| compound | system | functional | remark | isotropic hfcc a(³¹P) [MHz] | b(³¹P) (A∥ = a + 2b) [MHz] |
|---|---|---|---|---|---|
| 3C-GaP | interstitial P (P_i), charge 0, spin 1/2, about Cs symmetry, nucleus: P with 4 Ga at 2.32 to 2.36 Å, 3.79 Å from the atom with the most spin, mean of 2 alike | DD-PBE0 on HSE06 geometries | the isotropic part lacks core polarization | 46.6 | 5.79 |